crystal; symmetry; case; theory; remark; result
amorphous InGaZnO₄ with a low mass density of 5.24 g cm⁻³; -; "O atom (bonded to 1 In and 2 Ga; 3.44 Å from the defect) at an O vacancy (charge 0; the missing O was bonded to 2 Ga and 1 Zn; nearest metals Zn at 1.5 Å, Ga at 1.5 Å, Ga at 2.6 Å, In at 3.3 Å and In at 3.8 Å)"; LAK on r²SCAN geometries; "such values missed their lab check; a learned potential made the glass; includes a lasting rearrangement of the glass"; ¹⁷O quadrupole coupling C_Q (eQV_zz/h) 2.85 MHz
4H-SiC; P63mc; V on C's site, 4H polytype, quasi-cubic (k) C site, charge +3, V relaxed off the site, like an interstitial beside a vacancy; PBEsol (partly with r²SCAN force constants) + T-matrix; "not checked against measurements; the defect's scattering is probably a little low; a weak resonance can come from the cell's size; from a small supercell, whose images affect the defect strongly"; phonon-scattering resonance frequency f_res 4.0 THz
gaseous CoHCl2; -; name: dichlorohydridocobalt; B2GP-PLYP-D3(BJ)//ωB97X-D3(BJ); "not checked against measurements; not a one-electron transition, so may not be a spectrum's first strong band"; first VDE of the corresponding monoanion 4.36 eV
one nitrogen atom incorporated on the silicon sublattice in the outermost plane of the silicon-terminated (101̄2) face of NbSi₂; -; nitrogen relaxes away from the ideal site; rev-vdW-DF2; this method missed its lab check on pure metals; "formation energy of substitutional N at the Si site relative to NH₃(g) − 3/2 H₂(g) and Si(s) 1.12 eV; segregation energy relative to the equivalent site 4.1 Å below the surface (negative if this site is favored) -1.88 eV"
ligand dissociation step Ru(cyclo[C(CHCH₃)CHCHCHCH])(ad) → cyclo[C(CHCH₃)CHCHCHCH](ad) + Ru(ad) on the Al-terminated (100) facet of RuAl; -; -; harmonic transition-state theory on r²SCAN+rVV10//rev-vdW-DF2; "the same calculation in rev-vdW-DF2 missed its lab check on barriers; DFT didn't follow the whole path; the saddle is mainly another motion than the bond's breaking"; "log10 kf(200 °C) in s⁻¹ -0.4; log10 kf(300 °C) in s⁻¹ 2.0; log10 kf(400 °C) in s⁻¹ 3.7; log10(k_rev/s⁻¹) at 300 °C, per site at unit coverages 8.4"
Al; Fm3̄m, No. 225; step along [011] on the (100) surface, obtained from the unreconstructed stepped (7 1̄ 1) surface with single-layer steps and 9.9 Å terraces; LDA on rescaled PBEsol geometries; "the same calculation in r2SCAN+rVV10 missed its lab check; not converged with the slab's thickness or the k-mesh"; "formation energy per step-edge period 119 meV; step line energy 42.2 meV/Å"
amorphous SiO₂ with 4.1 OH/nm²; -; "reaction O-[C4H12NSi]* + Ru(acac)3 → O-Ru(acac)2* + [C4H12NSi]acac (Ru(acac)3 = tris(acetylacetonato)ruthenium) at a full inhibitor layer of bis(dimethylamino)dimethylsilane (bound by SiMe2(NMe2)2 + H* → SiC4H12N* + C2H7N; 2.1 per nm²), surface cell area 1.45 nm²"; r²SCAN+rVV10; "one patch of a glass that a learned potential made; the slab has a lower form"; "QTAIM charge of the reacting Si atom at the transition state 3.10 e; QTAIM charge of the reacting Ru atom at the transition state 1.66 e"
amorphous Si3N4 with 4.3 NH2 and 4.3 NH per nm²; -; reaction N-H* + Si3H8 → N-SiH2(SiH3)* + SiH4, 1.16 nm² cell, gas at 10 Pa; transition-state theory on optB88-vdW//r²SCAN+rVV10; "r2SCAN+rVV10 missed its lab check on sticking probabilities; its edge-sharing tetrahedra may be unusually reactive; one patch of a glass that a learned potential made; other bonds change too; the saddle may be that of another motion; the slab has a lower form"; "Arrhenius parameter Ea for the rate constant from the adsorbed state at 250 °C 1.13 eV; log10(k/s⁻¹) from the adsorbed state at 250 °C 1.7; log10 kr (reverse reaction, kr in s⁻¹) at 250 °C -4.8; log10 of the reactive sticking probability at 250 °C -9.7"
bare Ru(0001); -; recoil ejection of Ru from the surface, kick along the outward normal to the Ru atom, which has 9 Ru-Ru bonds to the surface and is outermost, 0.76 nm² cell at 0 K, one trajectory after a recoil of 8.643 eV; r²SCAN molecular dynamics; -; "spin moment inside the atomic spheres of the ruthenium at 137.6 fs 3.13 μ_B; spin moment inside the atomic spheres of the ruthenium at 173.6 fs 3.22 μ_B; spin moment inside the atomic spheres of the ruthenium at 215.6 fs 3.28 μ_B"
uncovered Ru(0001) compared with a SiOCH surrogate, methylated amorphous SiO₂ carrying 2.8 Si-bound CH₃ and 1.4 OH per nm²; -; "initial uptake of tricarbonyl(trimethylenemethane)ruthenium after the inhibitor iodoethane (100 Pa; a layer with a one-molecule gap in each cell wherever it stays), P_prec = 10 Pa"; transition-state theory on optB88-vdW//r²SCAN+rVV10 (no better than guessing on published processes); "r2SCAN+rVV10 missed its lab check on sticking probabilities; first steps on ideal surfaces, not a film's selectivity; one patch of a glass that a learned potential made; the limits are for a further step that takes 1 s or no time; the slab may have a lower form; this approach missed its lab check on selectivity; uptake on Ru(0001) may be too high; uptake on SiOCH may be too low"; "lower limit of log_10[R_uptake(Ru(0001))/R_uptake(SiOCH)] at 250 °C 7.5; lower limit of log_10[R_uptake(Ru(0001))/R_uptake(SiOCH)] at 350 °C 7.0; upper limit of log10 of the uptake rate on Ru(0001) over that on SiOCH at 250 °C 9.1; upper limit of log10 of the uptake rate on Ru(0001) over that on SiOCH at 350 °C 10.5"
RuF₂(CO)₄⁺ → RuF(CO)₄⁺ + F (gas phase); -; -; ωB97M-V//ωB97X-D3(BJ); not checked against measurements; dissociation energy at 0 K 2.28 eV
a single Ru adatom on Ta(110) with Ni in a quarter of its top layer; -; -; r²SCAN+rVV10; "not checked against measurements; the slab's magnetism may be an artefact; the added element's arrangement is assumed"; "Ed (hopping, easiest direction) 1.168 eV; adatom–surface atom exchange barrier, Eex 0.172 eV"